First-principles data

[r²SCAN+rVV10] bare Ru(0001), reaction [C5H14NSi]* + HfCpCl3 → Cl* + [C5H14NSi]Hf(C5H5)Cl2* (HfCpCl3 = trichloro(cyclopentadienyl)hafnium) at a full inhibitor layer of (dimethylamino)trimethylsilane (bound by SiMe3(NMe2) → SiC5H14N* + ½ H2; 1.9 per nm²), 1.57 nm² cell (remark: not checked against measurements; an unconfirmed saddle): TS energy relative to separated reactants = 0.56 eV, energy barrier with respect to the adsorbed state = 1.06 eV
[scalar-relativistic r²SCAN] isolated system of one neutral helium atom and one neutral tellurium atom, lowest-energy electronic state found: E(HOMO) at a distance of 0.35 Å = -7.60 eV, E(HOMO) at a distance of 0.4 Å = -7.67 eV, E(HOMO) at a distance of 0.45 Å = -7.70 eV, E(HOMO) at a distance of 0.5 Å = -7.66 eV, E(HOMO) at a distance of 0.6 Å = -7.35 eV, E(HOMO) at a distance of 0.7 Å = -6.96 eV
[r²SCAN] palladium (Fm3̄m), diffusion of interstitial hydrogen (remark: this method missed its lab check on activation energies; run without spin, though r2SCAN would give the crystal moments): migration barrier for 3D diffusion without ZPE correction = 0.12 eV, zero-point-corrected energy barrier to three-dimensional migration = 0.22 eV
[ωB97M-V//PBE0-D3(BJ)] the gas-phase reaction SiMe2F2 → SiMe2F + F: bond dissociation enthalpy (BDE) at 298 K = 684.3 kJ/mol, free energy change ΔG for the reaction at 298 K, 1 bar = 639 kJ/mol, free energy change ΔG for the reaction at 500 K, 1 bar = 609 kJ/mol, free energy change ΔG for the reaction at 700 K, 1 bar = 578 kJ/mol
[r²SCAN on r²SCAN+rVV10 geometries] bare Si(100) in the p(2×2) buckled-dimer reconstruction, Cl atom (bonded to Si of the surface) of reacted SiH2Cl2 (split into ClH2Si (on Si) and Cl (on Si)), θ = 0.85 nm⁻² (remark: other products may be lower): ground-state q_Bader(Cl) = -0.77 e, Bader charge of Cl with the core hole (hole charge included) = -0.03 e, screening electrons gained by the adsorbate with the core hole (Bader count, which overstates charge transfer) = 0.11
[rev-vdW-DF2] PtSi (Pnma), (101) surface, outer planes as cut: Si/Si/Pt/Pt at depths of 0.0/0.7/0.8/0.9 Å, axes: 5.7 × 3.6 × 6.0 Å (remark: not checked against measurements): vacuum work function = 5.18 eV [experiment: PtSi (Pnma): work function 5.4 eV (approximate mid-value of reported values)]
[HSE06] 4H-silicon carbide, hydrogen interstitial, total spin moment of 1 μB in the 0 charge state and 0 μB in the -1 charge state, with a metastable structure in the -1 charge state (remark: one charge is never the lowest (negative U); such values missed their lab check): spectral width of the emission at T = 0 K (e⁻ capture, initial q = 0) = 0.53 eV, PL FWHM (0 K, hole capture, initial charge -1) = 0.48 eV
[optB88-vdW//rev-vdW-DF2] surface reaction SiCl₃CH₃(a) → SiCl₂CH₃(a) + Cl(a) on the Si termination of HfSi(210) (unit cell axes b < c < a) (remark: the same calculation in rev-vdW-DF2 missed its lab check): energy barrier for the surface reaction from the adsorbed initial state = 0.33 eV, apparent activation energy relative to the gas-phase reactant = -0.47 eV
[LAK + Boltzmann transport with a constant mean free path] CaCu₄P₂ (P4₂/mnm), r2SCAN-optimized geometry (remark: not checked against measurements): transverse ordinary magnetoresistance Δρ/ρ_0 (three-axis mean, B × mean free path = 100 T·nm) = 1.4 %, transverse ordinary magnetoresistance Δρ/ρ_0 (three-axis mean, B × mean free path = 1000 T·nm) = 42 %, ordinary (orbital) longitudinal magnetoresistance averaged over three axes at a field–mean-free-path product of 100 T nm = 0.90 %, ordinary (orbital) longitudinal magnetoresistance averaged over three axes at a field–mean-free-path product of 1000 T nm = 21 %
[harmonic transition-state theory on RPBE//rev-vdW-DF2] elementary step HCHO* + * → CH₂* + O* on tetragonal MoSi₂(112) with Si termination (remark: the surface itself rearranges): log10 k_f(200 °C) in s⁻¹ = 3.7, log10 k_f(300 °C) in s⁻¹ = 5.4, log10 k_f(400 °C) in s⁻¹ = 6.6, lg(k_rev/s⁻¹) at 300 °C, site-normalised, unit coverages = -0.8, log10 of the fraction of gas-phase collisions with the surface that lead to reaction at 300 °C = -2.3
[PBEsol on rescaled r²SCAN geometries] carbon (Fd3̄m), cleavage fracture on (100) planes, fracture between adjacent planes of atoms initially 0.89 Å apart (remark: not checked against measurements; may be of another magnetic state): Griffith work of fracture after relaxation in a 1×1 in-plane cell (both fracture surfaces together) = 17.84 J m-2, sum of the unrelaxed surface energies of the two cleavage faces (γ_1 + γ_2) = 18.45 J m-2, maximum traction under rigid separation (estimated at the r2SCAN peak-traction opening) = 213.2 GPa
[r²SCAN-D4//ωB97X-D3(BJ)] gas-phase dissociative electron attachment e⁻ + YH(OEt)2 → Y(OEt)2 + H⁻ (remark: not checked against measurements): thermochemical threshold E_th(0 K) = 2.11 eV
[LDA] 5-layer stack of BN in Ab Ca Bc Ca Ab stacking, stacking listed bottom to top, anions in uppercase (remark: not checked against measurements): interlayer gap d between layers 1 and 2 from the bottom, measured between facing atomic planes = 3.228 Å, interlayer gap d between layers 2 and 3 from the bottom, measured between facing atomic planes = 3.229 Å, interlayer gap d between layers 3 and 4 from the bottom, measured between facing atomic planes = 3.229 Å, interlayer gap d between layers 4 and 5 from the bottom, measured between facing atomic planes = 3.228 Å
[r²SCAN with semicore states] amorphous In-Ga-Zn-O (In:Ga:Zn = 5:1:3), In atom (bonded to 6 O at 2.07 to 2.61 Å), defect-free, melt-quenched sample 2 (remark: such values missed their lab check, which had only other elements; a learned potential made the glass): ¹¹⁵In NMR quadrupolar coupling parameter C_Q = -305 MHz
[r²SCAN] P-doped Σ5 (001) twist grain boundary in fcc Ir, solute coverage of one atom per 0.74 nm² (remark: only its sign was checked against measurements): change in ideal work of separation per segregant atom, Rice-Wang thermodynamic model, segregant at its most favourable site on either fracture surface (negative if embrittling) = -2.79 eV, segregation-induced change in ideal work of fracture per unit area, solute at its most stable site on either fracture surface = -0.60 J m-2
[r²SCAN] Y,Ga-codoped t-ZrO₂ (P42/nmc) with 6.25% Y and 6.25% Ga on the cation sublattice and 3.12% of O sites vacant for charge compensation, fully relaxed, single Zr₂₈Y₂Ga₂O₆₂ SQS (remark: not checked against measurements): shortest lattice parameter of the pseudocubic cell = 5.099 Å, intermediate pseudocubic lattice parameter = 5.141 Å, longest pseudocubic lattice constant = 5.142 Å
[scalar-relativistic ωB97M-V] isolated system of one neutral potassium atom and one neutral barium atom, lowest potential curve found, separated-atom asymptote set to zero (remark: not checked against measurements): interaction energy ΔE_int at 0.25 Å = 10779.6 eV, interaction energy ΔE_int at 0.3 Å = 6981.4 eV, interaction energy ΔE_int at 0.35 Å = 4713.6 eV, interaction energy ΔE_int at 0.4 Å = 3320.6 eV, interaction energy ΔE_int at 0.45 Å = 2424.5 eV, interaction energy ΔE_int at 0.5 Å = 1810.5 eV
[PBE0-D3(BJ) on r²SCAN+rVV10 geometries] amorphous MgSiO3, reaction Si-O + H2O → Si-OH + H-O of one molecule with one Si-O bond, at one 1.62 Å bond picked as typical, with the attacked Si bonded to 4 O, and the leaving O to 1 Si and 2 Mg at angles of 98° and 130° to the bond (remark: a learned potential made the glass; the attacked bond doesn't fully break): theoretical HOMO–LUMO gap of the transition-state cell at Γ = 6.48 eV, theoretical Γ–Γ gap of the periodic cell in the product configuration = 6.43 eV
[scalar-relativistic LDA] isolated system of one neutral rubidium atom and one neutral tellurium atom, lowest potential curve found, separated-atom asymptote set to zero (remark: not checked against measurements): interaction energy ΔE_int at 2.2 Å = 1.147 eV, interaction energy ΔE_int at 2.4 Å = -0.797 eV, interaction energy ΔE_int at 2.6 Å = -1.771 eV
[r²SCAN] co-substituted orthorhombic HfO₂ (space group Pbcn, No. 60) with cation-site occupancies of 12.5% Al and 6.25% Ti and 3.12% of the O sublattice unoccupied to balance the charge, fully relaxed, single Hf₂₆Al₄Ti₂O₆₂ SQS (remark: not checked against measurements): theoretical energy band gap (counting any defect levels) = 3.57 eV
[PBEsol] wurtzite AlN with Sc on 41.7% of the cation sites, (0001) film at +1% biaxial strain, one quasi-random Al28Sc20N48 cell, uniform polarization reversal through the layered hexagonal structure (remark: not checked against measurements): polarisation switching barrier = 71.4 meV per formula unit, energy of the switched state referenced to the as-built state, dopants staying on the same sites = -2.0 meV per formula unit
[r²SCAN on HSE06 geometries] monoclinic hafnium dioxide (P2₁/c), fluorine–nitrogen defect pair (F(O)–N(O)), charge -1, spin 1/2, on the O site with 4 Hf at a mean 2.20 Å and the O site with 3 Hf at a mean 2.08 Å, about C1 symmetry, nucleus: F with 3 Hf at 2.17 to 2.29 Å, part of the defect, 2.17 Å from the atom with the most spin: N↑ − N↓ in the atom's Voronoi cell = 0.009 electrons
[r²SCAN+rVV10] defect-pyrochlore CdZrO3, stress-free, space group Fd-3m (remark: not checked against measurements; the defect-pyrochlore cell is probably only metastable; the defect-pyrochlore cell's phonons weren't tested): shortest crystallographic axis length = 10.418 Å, second-largest lattice parameter = 10.418 Å, largest lattice constant = 10.418 Å, V per formula unit = 70.67 Å³, maximum deviation of the atoms from their ideal crystallographic positions = 0.31 Å
[RPBE on r²SCAN+rVV10 geometries] metal-ferroelectric-metal stack of (001)-oriented P4mm PbZr₀.₅Ti₀.₅O₃ and Pt(001) electrodes at zero bias, 17 cation planes thick, ending in PbO, ordered alloy, fcc Pt strained to fit the film, abrupt single-domain model (remark: the same calculation in HSE06 missed its lab check): n-type Schottky barrier with polarisation pointing away from the interface = 1.71 eV, electron SBH at the interface on the head side of the polarization vector = 1.25 eV, Φ_p (P pointing away from the interface) = 0.78 eV, hole barrier Φ_h at the interface with positive bound polarization charge = 1.24 eV
[r²SCAN] InGaZnO₄ in a low-density amorphous state at 5.53 g/cm³, In atom (neighbours O at 2.06, 2.13, 2.14, 2.19 and 2.22 Å; nearest metal Ga at 3.00 Å; 3.96 Å from the defect) at an O vacancy (charge +2; the missing O was bonded to 3 In and 1 Ga; nearest metals In at 1.7 Å, Ga at 2.5 Å, In at 2.5 Å, In at 2.6 Å and Zn at 3.0 Å) (remark: not checked against measurements; a learned potential made the glass; includes a lasting rearrangement of the glass; without the cell's charged background, about 0.2 eV higher per unit of positive charge; with the core hole its sign may differ): In 1s BE shift (initial state only) vs. mean In BE of the defect-free film = 0.25 eV, initial-state ΔBE(In 1s) vs. the same atom without the defect = 0.50 eV
[r²SCAN + Landauer transport] substitutional Sn on Ru sites at the Σ3 (112)[11̄0] STGB in CsCl-structured RuAl, with 2.29 solute atoms per square nanometre (remark: this method missed its lab check on pure metals' clean boundaries; may not be converged): additional specific resistance due to the solute = 0.588 fΩ m², specific resistance (resistance × area) = 1.24 fΩ m², mean electron reflection probability = 63.0 %, G/A (Landauer) = 0.5065 ×10¹⁵ S/m²
[DD-PBE0] N on O's site in amorphous In-Ga-Zn oxide (In:Ga:Zn = 2:1:1), at an O site originally bonded to Ga at 1.86 Å, Ga at 1.88 Å, Zn at 2.10 Å, In at 2.14 Å, Fermi level at the conduction band minimum, against ½N2 and ½O2 (remark: a learned potential made the glass; not checked against measurements, and a related check on crystals missed; a single hole may be bound too weakly; one site in one model): energy required to form the defect in charge state 0 = 5.12 eV
[transition-state theory on optB88-vdW//r²SCAN+rVV10] a-Ta₂O₅ with a surface OH coverage of 4.7 per nm², reaction O-H* + Ru(EtCp)2 → O-Ru(EtCp)* + EtCpH (Ru(EtCp)2 = bis(ethylcyclopentadienyl)ruthenium) at a full inhibitor layer of butanethiol (bound by BuSH + OH* → C4H9S* + H2O; 3.1 per nm²), less one molecule per cell,, 1.27 nm² periodic slab, gas held at 10 Pa (remark: not checked against measurements; one patch of a glass that a learned potential made; the slab has a lower form; with estimated vibrations): k_B T² d ln k_des/dT for the gaseous product at 250 °C = 1.21 eV, log10[k_des(product) (s⁻¹)] at 250 °C = 8.0
[r²SCAN] ruthenium monosilicide (Pm3̄m), free-standing (111) nanofilm (thickness 0.42 nm), conduction along [12̄1] at 300 K, 5 layers of atoms, each face ending in silicon (remark: not checked against measurements): ballistic electrical conductance per unit width with a rigid -0.2 eV shift of the Fermi level = 3.96 G₀/nm, ballistic electrical conductance per unit width with a rigid -0.1 eV shift of the Fermi level = 4.27 G₀/nm, ballistic electrical conductance per unit width with a rigid +0.1 eV shift of the Fermi level = 5.24 G₀/nm, ballistic electrical conductance per unit width with a rigid +0.2 eV shift of the Fermi level = 4.54 G₀/nm
[r²SCAN+rVV10] antipolar orthorhombic (Pbca) Hf0.5Zr0.5O2, clamped to the polar phase's (111) plane at -3% biaxial strain, in its own lowest orientation, one quasi-random Hf16Zr16O64 cell: average volume per cation = 32.17 Å³, mean in-plane stress (tensile positive) = -13.2 GPa
[ωB97M-V/C-PCM//B3LYP-D4] aqueous-phase reaction between H₂O₂ and GeF₃(SnH₃) forming H₂O and GeF₃(OSnH₃), 1 molar in pure water, molecules treated as undissociated, explicit solvent omitted (remark: checked against only a few measurements): G(products) − G(reactants) at 25 °C = -325.7 kJ/mol
[PBE0-D3(BJ)//ωB97X-D3(BJ)] dissociation of the gas-phase dimer (ZnBr₂)2 into two ZnBr₂ monomers (remark: not checked against measurements): D_0 = 0.92 eV